Calculated properties

Task: estimate the Boltzmann equation in r²SCAN+rVV10 result for Mg2Ga2SeS4 (P-3m1).
Answer: off-diagonal fraction κOD/κL at room temperature (BTE, r2SCAN) 1.75 %, ratio of κL in the most conductive direction to that in the least conductive at room temperature (Boltzmann transport, r²SCAN) 8.98, lowest directional κL at room temperature (r2SCAN, phonon BTE) 1.46 W/m·K, r2SCAN BTE mode-averaged phonon linewidth normalized by frequency at room temperature 1.51 % and average κ_lat (r2SCAN+vdW, 300 K) 9.24 W/m·K

Q: What does HSE06 hybrid DFT give for half-Heusler ScRhTe?
A: The calculated bandgap energy is 1.07 eV.

Q: What does Boltzmann equation in r²SCAN, with Sc's mass set to 88.9 give for ScGaO3 (P63cm) (temperature: 300, mass of: Sc, mass: 88.9)?
A: The κl,avg (300 K, BTE, r2SCAN, mass of one element modified) is 11.63 W/m·K, the phonon thermal conductivity κph in the highest-κ direction at room temperature, from the Boltzmann equation with r2SCAN and a modified mass for one element is 12.50 W/m·K, the lattice thermal conductivity along the least conductive direction at room temperature (BTE, r2SCAN, one element's atomic mass modified) is 11.20 W/m·K, the r2SCAN-BTE phonon thermal conductivity anisotropy factor (highest/lowest direction) at room temperature after changing the atomic mass of one element is 1.12, the orientationally averaged lattice thermal conductivity κl at room temperature with monoisotopic elements and mass substitution on one species (Peierls–Boltzmann equation, r2SCAN) is 11.66 W/m·K and the average phonon linewidth-to-frequency ratio at room temperature from the r2SCAN Boltzmann transport equation with the mass of one element modified is 2.13 %.

Task: estimate the r²SCAN+rVV10 result for RbRhBi3 (I4mm).
Answer: ΔHf -0.26 eV/atom

Q: What does r2SCAN meta-GGA give for HoPtSi (Pnma)?
A: The atomic volume is 18.3 A^3/atom.

Q: What does Boltzmann equation in r²SCAN+U give for BaV4O9 (P2/c)?
A: The relative contribution of phonon coherences to the lattice thermal conductivity at room temperature (BTE, r2SCAN+U) is 11.67 % and the average phonon linewidth-to-frequency ratio at room temperature from the Boltzmann transport equation with r2SCAN+U is 1.83 %.

Q: What does r²SCAN+rVV10 give for InAsSe (C2/m)?
A: The crystallographic density Dx is 5.52 g/cm³, the energy relative to competing phases is 102 meV atom⁻¹ and the cohesive energy is 3.16 eV/atom.

Q: What does Boltzmann equation in r²SCAN give for Cs2SiAs2 (Ibam)?
A: The off-diagonal fraction κOD/κL at room temperature (BTE, r2SCAN) is 6.00 %, the ratio of κL in the most conductive direction to that in the least conductive at room temperature (Boltzmann transport, r²SCAN) is 5.48, the lowest directional κL at room temperature (r2SCAN, phonon BTE) is 0.40 W/m·K, the r2SCAN BTE mode-averaged phonon linewidth normalized by frequency at room temperature is 3.00 % and the average lattice thermal conductivity at room temperature (r2SCAN) is 1 W/m·K.

Task: estimate the r2SCAN meta-GGA result for AuV2S4 (Imm2).
Answer: crystallographic density Dx 5.23 g/cm³, energy relative to competing phases 27 meV atom⁻¹ and cohesive energy 4.41 eV/atom

Q: What does r2SCAN meta-GGA give for Mn6Co6Ga3Ge(11-26) surface (R-3m)?
A: The surface energy σ is 2.03 J/m^2.

Task: estimate the r2SCAN meta-GGA result for Sm2MnRhO6 (P-1).
Answer: atomic volume 11.7 A^3/atom

Q: What does GGA-PBEsol give for NbMo3 (Fm-3m)?
A: The resistivity of a square wire of width 8 nm at room temperature, including spin-orbit coupling is 15.8 micro-ohm cm.

Task: estimate the r2SCAN meta-GGA result for La2YCo (Pnma).
Answer: calculated bandgap energy 0.00 eV

Q: What does HSE06 hybrid DFT give for Sc3BO6 (Cmc21)?
A: The atomic volume is 10.1 A^3/atom.

Q: What does r²SCAN+D4 give for Ac2Ga2Te(01-15) surface (R-3m)?
A: The surface energy σ is 0.90 J/m^2.

Task: estimate the r2SCAN meta-GGA result for lithium triniobate(001) surface (P21/c).
Answer: E_vac − E_VBM 8.82 eV

Q: What does r2SCAN meta-GGA give for Zr5O2 (C2/m)?
A: The atomic volume is 17.1 A^3/atom.

Task: estimate the r2SCAN meta-GGA result for Ta3Cu (P4/mmm).
Answer: shear modulus 61 GPa and E 165 GPa

Q: What does Boltzmann equation in r²SCAN+rVV10 give for zinc-blende GeSi (F-43m)?
A: The off-diagonal fraction κOD/κL at room temperature (BTE, r2SCAN) is 0.00 %, the ratio of κL in the most conductive direction to that in the least conductive at room temperature (Boltzmann transport, r²SCAN) is 1.00, the lowest directional κL at room temperature (r2SCAN, phonon BTE) is 136.73 W/m·K, the r2SCAN BTE mode-averaged phonon linewidth normalized by frequency at room temperature is 0.20 % and the average κ_lat (r2SCAN+vdW, 300 K) is 136.73 W/m·K.

Q: What does r2SCAN meta-GGA give for Zr4RhAg (P4/mmm)?
A: The magnetization M is 0.00 Bohr magnetons per atom.

Q: What does r2SCAN meta-GGA give for rock-salt indium monotelluride?
A: The ΔHf is -0.40 eV/atom.
In the lab, InTe (I4/mcm) shows a formation enthalpy of -17.2 kcal/mol (298 K).

Task: estimate the r²SCAN+rVV10 result for Sc3ZrO(100) surface (P4/mmm).
Answer: surface energy σ 1.34 J/m^2

Task: estimate the r2SCAN meta-GGA result for Y2AgAl3 (Cm).
Answer: imaginary part of the interband dielectric function averaged over 800–2500 nm 34.4, average 700–1350 nm optical absorption per particle volume for a small spherical nanoparticle in water 5.7 μm² per μm³ and average 400–700 nm optical absorption per particle volume for a small spherical nanoparticle in water 16.0 μm² per μm³

Task: estimate the r2SCAN meta-GGA result for ZnGeAsP (Cc) (temperature: 300).
Answer: r2SCAN BTE lattice thermal conductivity along c at room temperature 23.44 W/m·K